Computed values

Calculations on the reaction Ru(PhEt)(chd)(g) + 28 H2O(g) → Ru(s) + 14 CO2(g) + 37 H2(g) (PhEt: ethylbenzene, chd: 1,3-cyclohexadiene) with ωB97M-V with measured sublimation enthalpies (remark: this method missed its lab check) yield a change in enthalpy on reaction, ΔH, at 298 K of 11.47 eV.

With ωB97M-V with measured sublimation enthalpies, we obtain for the reaction MoHCp(CO)3(g) + 5 H2O(g) → Mo(s) + 8 CO(g) + 8 H2(g) (remark: this method missed its lab check) a change in enthalpy on reaction, ΔH, at 298 K of 6.63 eV.

Calculations on the reaction 3 Rh(CH2CHCH2)(CO)2(g) + 4 SiH3CH3(g) → Rh3Si4(s) + 13/3 CH3CHCH2(g) + 6 CO(g) + 13/2 H2(g) with ωB97M-V with measured sublimation enthalpies and rev-vdW-DF2's formation energy of the solid (remark: this method missed its lab check) yield a change in enthalpy on reaction, ΔH, at 298 K of -4.09 eV.

With CCSD(T) with measured sublimation enthalpies, we obtain for the reaction Rh(EtCp)(chd)(g) → Rh(s) + chd(g) + 7/6 C6H6(g) + H2(g) (chd: 1,3-cyclohexadiene) a change in enthalpy on reaction, ΔH, at 298 K of 0.32 eV.

With ωB97M-V with measured sublimation enthalpies, we obtain for the reaction Ir(CH2CHCH2)3(g) + 21/2 H2(g) → Ir(s) + 9 CH4(g) (remark: this method missed its lab check) a change in enthalpy on reaction, ΔH, at 298 K of -9.95 eV.

Calculations on the reaction NbH3Cp2(g) + 2 SiCl4(g) + 23/6 H2(g) → NbSi2(s) + CpH(g) + 5/3 CH3CCH(g) + 8 HCl(g) with CCSD(T) with measured sublimation enthalpies and rev-vdW-DF2's formation energy of the solid yield a change in enthalpy on reaction, ΔH, at 298 K of 7.07 eV.